{"formula": "amorphous In-Ga-Zn-O (In:Ga:Zn = 3:1:2)", "case": "O atom (bonded to 2 In and 1 Zn; 3.20 Å from the defect) at an O vacancy with one H 2.0 Å away (charge -1; as H on metal; the missing O was bonded to 3 In; the metals nearest to the vacant site are In at 1.7 Å, In at 1.7 Å, In at 2.2 Å, Ga at 3.6 Å and Ga at 3.6 Å)", "xc": "LAK on r2SCAN geometries", "remark": "such values missed their lab check; a learned potential made the glass; metals trap two of the electrons, and in HSE06 such forms are almost never as stable as charge +1", "quadrupole coupling C_Q of ¹⁷O [MHz]": 3.04}
{"formula": "amorphous In-Ga-Zn-O (In:Ga:Zn = 2:3:1)", "case": "O atom (bonded to 2 In, 1 Ga and 1 Zn; 3.70 Å from the defect) at interstitial H (charge +1; as a hydroxyl; nearest metals Ga at 2.5 Å, In at 2.6 Å, In at 2.6 Å, In at 2.8 Å and Zn at 3.2 Å)", "xc": "LAK on r2SCAN geometries", "remark": "such values missed their lab check; a learned potential made the glass; includes a lasting rearrangement of the glass", "quadrupole coupling C_Q of ¹⁷O [MHz]": 1.84}
{"formula": "non-crystalline In-Zn oxide of metal composition In:Zn = 2:1", "case": "O atom (bonded to 2 In and 1 Zn; 2.91 Å from the defect) at an O vacancy holding one H (charge +1; as H on metal; the missing O was bonded to 3 In; nearest metals In at 2.1 Å, In at 2.2 Å, In at 2.5 Å, Zn at 3.1 Å and Zn at 3.1 Å)", "xc": "LAK on r2SCAN geometries", "remark": "such values missed their lab check; a learned potential made the glass", "quadrupole coupling C_Q of ¹⁷O [MHz]": 2.86}
{"formula": "amorphous Ga-Zn oxide (Ga:Zn = 1:2)", "case": "O atom (bonded to 1 Ga and 2 Zn; 2.95 Å from the defect) at interstitial H (charge -1; as H on metal; nearest metals Ga at 1.7 Å, Zn at 1.7 Å, Ga at 2.6 Å, Zn at 2.9 Å and Zn at 3.3 Å)", "xc": "LAK on r2SCAN geometries", "remark": "such values missed their lab check; a learned potential made the glass; usually not the lowest form at this charge", "quadrupole coupling C_Q of ¹⁷O [MHz]": 2.38}
{"formula": "amorphous In-Ga oxide (In:Ga = 1:2)", "case": "O atom (bonded to 3 Ga; 2.71 Å from the defect) at interstitial H (charge +1; as a hydroxyl; nearest metals Ga at 2.4 Å, Ga at 2.5 Å, In at 2.6 Å, Ga at 2.9 Å and In at 3.3 Å)", "xc": "HSE06 on r2SCAN geometries", "remark": "such values missed their lab check; a learned potential made the glass; includes a lasting rearrangement of the glass", "quadrupole coupling C_Q of ¹⁷O [MHz]": 5.21}
{"formula": "non-crystalline Ga-Zn oxide of metal composition Ga:Zn = 1:1", "case": "O atom (bonded to 1 Ga and 2 Zn at 1.84 to 1.92 Å), non-defective cell, melt-quench realization 6", "xc": "LAK on r2SCAN geometries", "remark": "such values missed their lab check; a learned potential made the glass", "quadrupole coupling C_Q of ¹⁷O [MHz]": 4.84}
{"formula": "amorphous In-Ga-Zn-O (In:Ga:Zn = 1:2:1)", "case": "O atom (bonded to 1 In, 1 Ga and 2 Zn; 2.77 Å from the defect) at an O vacancy (charge +2; the missing O was bonded to 2 In and 1 Ga; nearest metals Ga at 2.4 Å, In at 2.4 Å, In at 2.4 Å, Zn at 3.0 Å and In at 3.6 Å)", "xc": "r2SCAN meta-GGA", "remark": "such values missed their lab check; a learned potential made the glass", "quadrupole coupling C_Q of ¹⁷O [MHz]": 4.14, "field-gradient asymmetry η": 0.89}
{"formula": "amorphous In-Ga-Zn-O (In:Ga:Zn = 3:2:1)", "case": "O atom (bonded to 1 In and 2 Ga; 3.91 Å from the defect) at an O vacancy (charge +2; the missing O was bonded to 2 In, 1 Ga and 1 Zn; nearest metals Ga at 2.0 Å, In at 2.1 Å, Zn at 2.2 Å, In at 2.2 Å and In at 3.4 Å)", "xc": "HSE06 on r2SCAN geometries", "remark": "such values missed their lab check; a learned potential made the glass", "quadrupole coupling C_Q of ¹⁷O [MHz]": 4.40}